Simulation summary

At the r²SCAN level, interstitial O near the Al$_{2}$O$_{3}$/Al$_{0.25}$Ga$_{0.75}$N(0001) interface (5.9 Å into the Al0.25Ga0.75N from interface 1, the Ga face, (0001), of Al0.25Ga0.75N against Al2O3, bonded to 1 Al + 3 Ga at charge +2, bonded to 1 Al + 2 Ga at charge -2) (remark: one site in one model; a metastable level in HSE06; includes a wider rearrangement of the stack; the defect moves or rebonds away from this site; the same calculation in HSE06 missed its lab check) shows a transition level above valence band of Al0.25Ga0.75N (+2/+1) of 1.08 eV and a transition level above valence band of Al0.25Ga0.75N (+1/0) of 1.09 eV. According to r²SCAN, a substitutional Mg at the Ga dangling-bond site (three N neighbours) near the interface between Si$_{3}$N$_{4}$ and the polar faces of Al$_{0.25}$Ga$_{0.75}$N (in Al$_{0.25}$Ga$_{0.75}$N, 0.6 Å from the metal-polar Al$_{0.25}$Ga$_{0.75}$N(0001)/Si$_{3}$N$_{4}$ interface (no. 1)) (remark: one site in one model; the defect moves or rebonds away from this site; the same calculation in HSE06 missed its lab check) has a transition level above valence band of Al0.25Ga0.75N (0/-2) of 2.76 eV. At the r²SCAN level, interstitial H near the interface of SiO2 on the polar faces of Al0.25Ga0.75N (3.6 Å into the amorphous SiO2 from interface 1, the metal face, (0001), of Al0.25Ga0.75N against SiO2, bonded to 1 O at charge +1, bonded to 1 Si at charge -1) (remark: one site in one model; the defect moves or rebonds away from this site; not converged with the cell's size; its depth differs with its charge; the same calculation in HSE06 missed its lab check) shows a transition level above valence band of Al0.25Ga0.75N (+1/-1) of 2.30 eV.